PBE+D3(BJ) run on In3Te4 in R-3m, #166, biaxially strained by +2.4% in the (0001) plane, cell otherwise fixed finished: electronic density of states near the Fermi level (within about 0.2 eV) = 0.234 states/eV per atom, E_strain = 10.56 meV/atom, mean in-plane stress σ∥ (positive = tensile) = 2.216 GPa
SCAN run on D03 Fe3Ga in Fm-3m, #225 finished: electronic density of states near the Fermi level (within about 0.2 eV) = 0.992 states/eV per atom, Fermi-surface average of vF = 2.760 10⁵ m/s, spin polarization near EF = -65.28 %, maximum site-projected spin moment = 2.615 μB; vs measured: ordered moment = 2.18 μB (for Fe, 298 K, site D)
PBE run on LiRh2Si2 in P4/mbm, #127 finished: electronic density of states near the Fermi level (within about 0.2 eV) = 0.238 states/eV per atom, modulus of rigidity (Hill average) = 68.86 GPa, polycrystalline Young's modulus (Hill) = 181.4 GPa, elastic stiffness constant C11 = 238.1 GPa, elastic stiffness constant C12 = 137.2 GPa, elastic stiffness constant C13 = 94.73 GPa
revTPSS run on ordered W0.5Mo0.5O3 in P4/mmm, #123 (remark: doubtful) finished: electronic density of states near the Fermi level (within about 0.2 eV) = 0.072 states/eV per atom
LDA run on CoInSn2 in P-6m2, #187 (remark: doubtful) finished: electronic density of states near the Fermi level (within about 0.2 eV) = 0.723 states/eV per atom
PBEsol run on ditantalum silicide (Ta2Si) in I4/mcm, #140, biaxially strained by +1.5% in the (001) plane, cell otherwise fixed finished: electronic density of states near the Fermi level (within about 0.2 eV) = 0.571 states/eV per atom, E_strain = 11.18 meV/atom, mean in-plane stress σ∥ (positive = tensile) = 7.538 GPa
PBEsol run on CrMoN2 in P-6m2, #187 (remark: not the ground state) finished: electronic density of states near the Fermi level (within about 0.2 eV) = 0.630 states/eV per atom, Fermi-surface average of vF = 2.746 10⁵ m/s, spin polarization near EF = 39.23 %, maximum site-projected spin moment = 0.873 μB
PW91 run on W3Mo5 in P2/m (remark: doubtful) finished: electronic density of states near the Fermi level (within about 0.2 eV) = 0.532 states/eV per atom
PW91 run on TaNbAsP in Imm2, #44, ε_biax = -0.8% in the (100) plane (remark: doubtful: the k-mesh, or the interpolation on it, may be too coarse) finished: electronic density of states near the Fermi level (within about 0.2 eV) = 0.148 states/eV per atom
PBE+U run on NaBaSnBiO6 in F-43m, #216 (remark: doubtful) finished: electronic density of states near the Fermi level (within about 0.2 eV) = 0.131 states/eV per atom
PBEsol run on LaIrGe in I4_1md, #109, fixed LaAlGe cell finished: electronic density of states near the Fermi level (within about 0.2 eV) = 0.676 states/eV per atom, modulus of rigidity (Hill average) = 20.22 GPa, polycrystalline Young's modulus (Hill) = 56.80 GPa, elastic stiffness constant C11 = 127.7 GPa, elastic stiffness constant C12 = 63.29 GPa, elastic stiffness constant C13 = 96.68 GPa
revPBE run on delta-WN in P-6m2, -1.6% biaxial strain in the (0001) plane finished: electronic density of states near the Fermi level (within about 0.2 eV) = 0.500 states/eV per atom, Fermi-surface average of vF = 7.387 10⁵ m/s
PBE run on C15 ZrZn2 in Fd-3m finished: electronic density of states near the Fermi level (within about 0.2 eV) = 1.272 states/eV per atom
PBE run on TaRuN2 in P3m1, #156, fixed TaNbN2 cell finished: electronic density of states near the Fermi level (within about 0.2 eV) = 0.636 states/eV per atom, Fermi-surface average of vF = 3.106 10⁵ m/s
optB88-vdW run on PtCoO2 in R-3m, #166, ε_biax = -2.25% in the (0001) plane (remark: doubtful) finished: electronic density of states near the Fermi level (within about 0.2 eV) = 0.209 states/eV per atom
r²SCAN run on CaCu5 in P6/mmm finished: electronic density of states near the Fermi level (within about 0.2 eV) = 0.404 states/eV per atom